Calculated properties

Task: estimate the HSE06@PBE result for a (10-10) film of SiO2 (about 7 Å thick, with Se for the outermost O).
Answer: electron affinity 4.3 eV